[PBE] Mg1 O2 Zn1(100) slab [Ama2, No. 40], 11.5 Å thin film: specific surface energy = 1.28 J/m²
[LDA] Si2 V1(001) slab [Fddd, No. 70], 10.4 Å thin film: DOS within ~0.2 eV of E_F = 0.781 states/eV per atom
[PBE] Hf3ZrS8 [P-3m1], Y substituting for Hf (site 1 of 2), 1 in 9 (remark: doubtful: it includes the strain energy of another functional's geometry): substitution energy E_sub = 0.74 eV
[PET-OMat-S (machine-learned potential)] Al2 Co1 Ni1 [P2/m, No. 10]: bulk elastic modulus = 138 GPa
[PBEsol] K2RhF6 [P-3m1], (10-10) surface, 4.9 Å film: E_vac − E_F = 5.04 eV
[PBEsol] Ge4 Si3 Sn1 [C2, No. 5], B at the Si position (site 3 of 3), 1 of 12 replaced: substitution energy E_sub = 0.84 eV
[PBEsol] Ag2 Ge1 S3(010) slab [Cmc2₁, No. 36], 3.5 Å thin film: ionisation energy = 5.42 eV
[LDA] Al2 Ti1, slab model of the (010) surface, t ≈ 12 Å, outermost Al atoms replaced with Ir: E_vac − E_F = 4.43 eV
[PBE+U] Hg1 K1 Ni1 O4 Rb3 [Amm2, No. 38]: CBM effective mass = 0.68 m_e
[LDA] HfTiZrSe4Te2 [Cm] (remark: doubtful: it includes the strain energy of another functional's geometry): ΔE_f = -1.09 eV per atom
[r2SCAN] D022 TiAl3 [I4/mmm]: lattice parameter a = 3.824 Å, c-axis length = 8.553 Å [measured: a = 3.85 Å (tI8)]
[HSE06@PBE] Al2PSb [R3m]: calculated bandgap = 1.04 eV
[MACE-MPA-0 (machine-learned potential)] Cd2 Ge1 O12 Sn3 Zn2 [R3, No. 146]: bulk elastic modulus = 114 GPa
[LDA] Ga1 In1 P1 Sb1 [R3m, No. 160], neutral Sb vacancy (next to 1 Ga and 3 In), 32 atoms per supercell (remark: doubtful): total spin moment per cell = 0.299 μ_B, maximum local spin moment = 0.028 μ_B
[PBEsol] Li1 Nb1 O3 [C2/m, No. 12], Co at the Li position, 1 of 6 replaced: total spin moment per cell = 2 μ_B, maximum local spin moment = 2.031 μ_B
[SevenNet-l3i5 (machine-learned potential)] Mo1 Ni1 [P4/mmm, No. 123]: G_Hill = 57.19 GPa, Young's modulus E in the Hill approximation = 160.7 GPa, single-crystal elastic constant C11 = 345.0 GPa, single-crystal elastic constant C12 = 278.9 GPa, single-crystal elastic constant C13 = 237.1 GPa, single-crystal elastic constant C33 = 337.5 GPa